Crystal & Space group & Case & Theory & Remark & Result \\
\hline
gas-phase dissociation TaCl4(NEtMe) → TaCl4 + NEtMe & - & - & B2GP-PLYP-D3(BJ)//ωB97X-D3(BJ) & not checked against measurements & bond dissociation energy at 0 K 3.50 eV \\
amorphous In-Ga-O with In:Ga = 1:1 & - & O atom (bonded to 1 In and 2 Ga; 3.33 Å from the defect) at an O vacancy (charge +2; the missing O was bonded to 2 In and 1 Ga; nearest metals In at 2.1 Å, In at 2.4 Å, Ga at 2.6 Å, Ga at 3.6 Å and In at 3.7 Å) & HSE06 on r²SCAN geometries & such values missed their lab check; a learned potential made the glass; includes a lasting rearrangement of the glass & quadrupole coupling C_Q of ¹⁷O 6.44 MHz \\
rutile TiO$_2$ & P4$_2$/mnm & defect pair of an O vacancy and substitutional Al on the Ti site ($\mathrm{V_{O}}$–$\mathrm{Al_{Ti}}$), charge 0, spin 1/2, about C1 symmetry, nucleus: Ti with 6 O at 1.99 to 2.08 Å, with the most spin & HSE06 & hardly checked against measurements for such a metal; the orbital term is left out, and may be large & axial ⁴⁷Ti hyperfine coupling b (A∥ = a + 2b) 13.5 MHz \\
dissociation of adsorbed RuF into adsorbed Ru and F on Ru(0001) with 3.9 preadsorbed C atoms per nm² & - & simulation cell of 1.02 nm² in the surface plane & harmonic transition-state theory on r²SCAN+rVV10//rev-vdW-DF2 & the same calculation in rev-vdW-DF2 missed its lab check on clean surfaces' barriers; the search may have missed a lower arrangement of the layer & log10 of the forward rate constant in s⁻¹ (200 °C) 1.1; log10 of the forward rate constant in s⁻¹ (300 °C) 3.1; log10 of the forward rate constant in s⁻¹ (400 °C) 4.5; log10 of the backward rate constant in s⁻¹ (300 °C, per site at unit coverages) 11.2 \\
gas-phase reaction GeCl3(O2CH) → GeCl3 + O2CH & - & - & ωB97M-V//PBE0-D3(BJ) & not checked against measurements & bond dissociation enthalpy at 298 K 370.7 kJ/mol; Gibbs energy of reaction at 298 K and 1 bar 317 kJ/mol; Gibbs energy of reaction at 500 K and 1 bar 280 kJ/mol; Gibbs energy of reaction at 700 K and 1 bar 243 kJ/mol \\
V_O in TaN(001)/a-SiO$_2$/TaN(001) with 4.0 additional O/nm² & - & distance to the outermost electrode plane 7.6 Å, interface 1, in am-SiO$_2$, coordination 2 Si, sheet density 8.0×10¹³ cm⁻² & LAK & one site in one model; not checked against measurements & formation energy at the electrode's Fermi level (against O2 molecules) 6.12 eV; energy to move this site's O to the nearer interface (negative if favourable) 2.25 eV \\
CHCHCHCCHO* dissociation to CHCHCHCCO* + H* at the (111) surface of copper & - & - & harmonic transition-state theory on r²SCAN+rVV10//rev-vdW-DF2 & the same calculation in rev-vdW-DF2 missed its lab check on barriers & log10 of the forward rate constant in s⁻¹ (200 °C) 4.9; log10 of the forward rate constant in s⁻¹ (300 °C) 6.4; log10 of the forward rate constant in s⁻¹ (400 °C) 7.6; log10 of the backward rate constant in s⁻¹ (300 °C, per site at unit coverages) 7.7 \\
OH-terminated amorphous InGaZnO$_4$ (6.9 OH nm⁻²) & - & Br atom (bonded to Ga of the surface; accepting an H bond from O) of reacted HBr (split into Br (on Ga) and H (on O)), coverage = 0.86/nm2 & r²SCAN+rVV10 & one small patch, and a learned potential made the glass; the surface is metastable, as it has a lower form; other products may be lower & bond length Br-Ga (to the surface) 2.35 Å; hydrogen-bond length from H to its acceptor (accepted from O) 2.47 Å; height above the adsorbate-free surface's top heavy atom 1.2 Å \\
a-In–Ga–Zn–O with cation ratio In:Ga:Zn = 2:3:1 & - & Ga atom (bonded to 4 O; 2.63 Å from the defect) at interstitial H (charge -1; as a hydroxyl; nearest metals Zn at 2.5 Å, Ga at 2.6 Å, In at 2.8 Å, In at 2.9 Å and In at 3.0 Å) & r2SCAN & not checked against measurements; a learned potential made the glass; metals trap two of the electrons, and in HSE06 such forms are almost never as stable as charge +1; includes a lasting rearrangement of the glass; without the cell's charged background, about 0.2 eV higher per unit of positive charge; with the core hole its sign may differ & initial-state Ga 1s binding-energy shift (relative to its element's mean in the defect-free film) -0.21 eV; initial-state Ga 1s binding-energy shift (relative to the same atom without the defect) 0.08 eV \\
Mo(110) surface reaction step MoCl$_5$(s) + Si(CH$_3$)$_3$(s) → MoCl$_4$(s) + SiCl(CH$_3$)$_3$(s), with (s) denoting an adsorbed surface species & - & - & rev-vdW-DF2 & this method puts whole depositions too far uphill & reaction energy (each species adsorbed separately) 0.28 eV \\
Ge(100)-(2×1) with 0.5 ML OH and 0.5 ML H (one of each on every dimer, OH all on one side of the row) & - & band of the O-H stretch of OH bonded to Ge (2 modes per cell) at the reacting site before the step O-H* + Hf(NMe2)4 → O-Hf(NMe2)3* + HNMe2, lateral cell size 1.3 nm² & rev-vdW-DF2 & - & harmonic wavenumber (intensity-weighted mean) 3623 cm-1 \\
one N atom filling a single Si vacancy 5.4 Å beneath the Sc-terminated (010) facet of ScSi & - & axes c < a < b, N relaxes off the site & rev-vdW-DF2 & - & height of N above the clean surface's top atoms -4.53 Å; displacement of N from the lattice site 0.86 Å; distance from N to the nearest Sc 2.06 Å; Bader charge of N -1.73 e; largest displacement of a host atom 0.39 Å \\
molybdenum–indium neutral-atom pair in isolation & - & lowest-lying state found, taken as positive with the positive pole at In & scalar-relativistic r²SCAN & - & dipole moment (1.4 Å apart) -4.34 D; dipole moment (1.5 Å apart) -2.65 D; dipole moment (1.6 Å apart) -2.56 D; dipole moment (1.8 Å apart) -2.23 D; dipole moment (2 Å apart) -0.72 D; dipole moment (2.2 Å apart) -0.89 D \\
amorphous Al$_2$O$_3$ surface with an OH density of 7.2 nm⁻² & - & reaction O-H* + Mo(NtBu)2(NMe2)2 → O-Mo(NtBu)2(NMe2)* + HNMe2 (Mo(NtBu)2(NMe2)2 = bis(tert-butylimido)bis(dimethylamido)molybdenum) at a full inhibitor layer of (dimethylamino)trimethylsilane (bound by SiMe3(NMe2) + H* → SiC3H9* + C2H7N; 2.7 per nm²), less one molecule per cell,, 1.11 nm² supercell, gas pressure 10 Pa & transition-state theory on optB88-vdW//r²SCAN+rVV10 & not checked against measurements; a surface atom is drawn up, over an unknown barrier; crowded by its periodic images; from a constrained structure, not a true saddle; one patch of a glass that a learned potential made; the slab has a lower form; the true top may be higher; with estimated vibrations & log10 of the net rate per site in s⁻¹, ignoring competing reactions (150 °C) -0.7; log10 of the net rate per site in s⁻¹, ignoring competing reactions (250 °C) -0.8; log10 of the net rate per site in s⁻¹, ignoring competing reactions (350 °C) -1.6 \\
gas-phase dissociative electron attachment e⁻ + Ti(CF3)(OMe)3 → Ti(CF3)(OMe)2⁻ (rearranged) + OCH3 & - & - & B2GP-PLYP-D3(BJ)//ωB97X-D3(BJ) & not checked against measurements & thermochemical threshold energy at 0 K 2.00 eV \\
adsorbed HI on Rh(111) & - & - & detailed balance with unit sticking on r²SCAN+rVV10//rev-vdW-DF2 & the same calculation in rev-vdW-DF2 missed its lab check on binding energies; some starts fell apart, so it may be short-lived; the slab's lower magnetic state isn't used & log10 of the desorption rate constant in s⁻¹ (200 °C) 5.3; log10 of the desorption rate constant in s⁻¹ (300 °C) 6.9; log10 of the desorption rate constant in s⁻¹ (400 °C) 7.9 \\
one added water molecule (whole or as two hydroxyls) in amorphous Ga-Zn oxide (Ga:Zn = 2:1) & - & at a site beside a void where it rests at charge 0 as two hydroxyls, with O bonded to Ga at 1.87 Å, Zn at 2.06 Å, and O bonded to Ga at 1.88 Å, Zn at 2.05 Å & DD-PBE0 & a learned potential made the glass; not checked against measurements, and a related check on crystals missed; one site in one model & energy as two hydroxyls less that as the whole molecule -0.14 eV \\
ScF$_3$ in its bulk form & Pm-3m & etch reaction ScF3(s) + 3 CH3OH(g) → Sc(OCH3)3(g) + 3 HF(g) & ωB97M-V//r²SCAN+rVV10 & only r2SCAN+rVV10 has a lab check's verdict & overall reaction energy per atom removed 5.38 eV \\
an isolated pair of neutral N and Ar atoms & - & lowest electronic state found & scalar-relativistic r²SCAN & - & highest occupied orbital energy (0.35 Å apart) -3.80 eV; highest occupied orbital energy (0.4 Å apart) -3.75 eV; highest occupied orbital energy (0.45 Å apart) -3.84 eV; highest occupied orbital energy (0.5 Å apart) -4.34 eV; highest occupied orbital energy (0.6 Å apart) -4.88 eV; highest occupied orbital energy (0.7 Å apart) -3.86 eV \\
Ge-Ge bond breaking by HF in aqueous germanium etching (cluster model GeH(OH)$_2$-GeH$_3$) & - & associative attack at 1 molar etchant, with 3 more water molecules included explicitly & ωB97M-V/SMD//B3LYP-D4 & this method missed its lab check; ωB97M-V's barriers for Ge and SiGe are far above those from measured etch rates & Gibbs energy barrier at 25 °C (largest rise from the reactants or any minimum reached first) 141.5 kJ/mol; log10 of the Eyring rate per bond in s⁻¹ (25 °C, 1 mol/L of etchant) -12.0; log10 of the second-order Eyring rate constant per bond in L mol⁻¹ s⁻¹ (25 °C, dilute limit) -12.0 \\
EtNH2 adsorbed on Si0.5Ge0.5(100)-(2×1), with one H on each dimer atom & - & coverage 0.82 per nm², intact & r²SCAN+rVV10 & one random arrangement of the alloy & shortest nonbonded distance from adsorbate H to surface Ge 3.10 Å \\
bare Ir(111) surface & - & surface Ir atom (bonded to H and 9 Ir, and to C of the adsorbate; level with the adsorbate-free surface's top heavy atom) beside intact adsorbed CoCp2, coverage = 0.98/nm2 & r²SCAN+rVV10 & partly dissociated, with a bond stretched by over 18% & bond length Ir-H 1.84 Å; shortest bond length Ir-Ir 2.65 Å; longest bond length Ir-Ir 2.80 Å; bond length Ir-C (to the adsorbate) 2.14 Å \\
wurtzite ZnO with 16.7% Sr on the cation sublattice & - & stress-free, single Zn$_{40}$Sr$_8$O$_{48}$ special quasirandom structure, collective polarization reversal through the hexagonal-BN-like intermediate & r2SCAN & the same calculation in r2SCAN+rVV10 missed its lab check; real films switch at far lower fields & intrinsic coercive field from the path's steepest slope (forward) 19.4 MV/cm; intrinsic coercive field from the path's steepest slope (backward) 18.0 MV/cm \\
Si & - & defect pair of the Cr interstitial and Al at a substitutional site ($\mathrm{Cr_{i}}$–$\mathrm{Al_{Si}}$), charge 0, spin 5/2, about C3v symmetry, nucleus: Si with 3 Si at 2.34 to 2.39 Å, 1 Al at 2.48 Å and 1 Cr at 2.73 Å, 2.73 Å from the atom with the most spin, mean of 3 alike & r²SCAN on HSE06 geometries & the isotropic part lacks core polarization & isotropic ²⁹Si hyperfine coupling a 1.68 MHz; axial ²⁹Si hyperfine coupling b (A∥ = a + 2b) -1.84 MHz \\
N-MoCl$_4$* on AlN(0001) (surface Al terminated by 75% NH$_2$ and 25% NH$_3$), formed by reaction of MoCl$_5$ with N-H* and elimination of HCl & - & reaction MoCl4* + H2 → MoHCl3* + HCl, lateral cell area: 1.00 nm² & rev-vdW-DF2//r²SCAN+rVV10 & not checked against measurements; the polar slab has an unscreened field; the precursor's own reaction is doubtful & activation barrier (from the adsorbed state) 1.28 eV; transition-state energy (relative to the separated reactants) 1.27 eV; reaction energy (from the separated reactants to the adsorbed products) 0.63 eV; reaction energy (from the separated reactants to the separated products) 1.05 eV; desorption energy of the gaseous product 0.42 eV \\
bromellite (BeO) & - & substitutional Mg on the Be site ($\mathrm{Mg_{Be}}$), q = -2, defect density 1×10²⁰ cm⁻³, without phonon-carrier scattering, orientational average & r²SCAN + T-matrix and Boltzmann transport & this method missed its lab check on dopants that give free carriers & lattice thermal conductivity at 300 K (with only the defect's mass change) 242 W/(m K) \\
a-In–Ga–Zn–O with cation ratio In:Ga:Zn = 3:1:2 & - & O atom (bonded to 3 In and 1 Ga at 1.90 to 2.38 Å), pristine, quenched model 2 & LAK on r²SCAN geometries & such values missed their lab check; a learned potential made the glass; the sign means little, as η is near 1 & quadrupole coupling C_Q of ¹⁷O -3.12 MHz \\
CoSi2 & - & open step along [11-2] on the (111) surface, fluorite structure, unreconstructed, terrace ending in a whole Si-Co-Si layer, one layer high, from the vicinal (375) surface with terraces 9.4 Å wide, lowest-energy edge termination in PBEsol at midway chemical potentials, whose least coordinated atom is Si with 5 neighbours, with 1 more Si atom per period than the crystal and its terraces would have & r²SCAN+rVV10 on rescaled PBEsol geometries & this method missed its lab check & step formation energy per period (chemical potentials midway between the pure elements' limits) 1365 meV; step formation energy per length (chemical potentials midway between the pure elements' limits) 209.9 meV/Å; step formation energy per period (Co-rich, at pure Co's chemical potential) 1689 meV; step formation energy per period (Si-rich, at pure Si's chemical potential) 1040 meV \\
Si dangling orbital (•Si≡Ge2O) in the near-interface region of HfO$_2$/SiO$_2$ on (001)-oriented Si$_{0.75}$Ge$_{0.25}$ strained to the Si lattice & - & 0.4 Å into the Si0.75Ge0.25 from interface 4, the lower (001) face of Si0.75Ge0.25 against SiO2, total charge +1, reaction: Si-H + H in a bond of the channel → bare Si + H2 & r2SCAN & one path at one site in one model; the same calculation in HSE06 missed its lab check & energy of the initial state relative to the neutral dangling bond alone, H2 in the gas and a hole at the valence edge of Si0.75Ge0.25 -0.27 eV; energy of the transition state relative to the neutral dangling bond alone, H2 in the gas and a hole at the valence edge of Si0.75Ge0.25 0.95 eV; energy of the final state relative to the neutral dangling bond alone, H2 in the gas and a hole at the valence edge of Si0.75Ge0.25 0.10 eV \\
HfSb$_2$ & P4/nmm & r2SCAN lattice parameters and atomic positions & PBEsol + Boltzmann transport with a constant mean free path & the same calculation in r2SCAN missed its lab check; may not be converged; so anisotropic that a polycrystal's value can lie far from the mean & ordinary weak-field Hall coefficient at 295 K (negative if electron-like) (field along a) 3.27 ×10⁻¹⁰ m³/C; ordinary weak-field Hall coefficient at 295 K (negative if electron-like) (field along c) 2.28 ×10⁻¹⁰ m³/C; ordinary weak-field Hall coefficient at 295 K (negative if electron-like) (averaged over directions) 2.94 ×10⁻¹⁰ m³/C \\
the aqueous conversion of [ZrCl(OH)2(H2O)3]⁺ (distorted octahedral, singlet) to [ZrCl(OH)2(H2O)4]⁺ (capped octahedral, singlet) & - & balanced by liquid water & PBE0-D3(BJ)/SMD//B3LYP-D4 with no outer waters & not checked against measurements & standard Gibbs energy change at 25 °C 26.5 kJ/mol \\
single xenon atom on a suspended graphene membrane with one six-membered ring removed and the 6 pore-rim atoms replaced by oxygen & - & - & rev-vdW-DF2 on r²SCAN+rVV10 geometries & r2SCAN+rVV10 missed its lab check on the few such cases measured & adsorption energy (in its physisorption well, negative if bound) -0.172 eV \\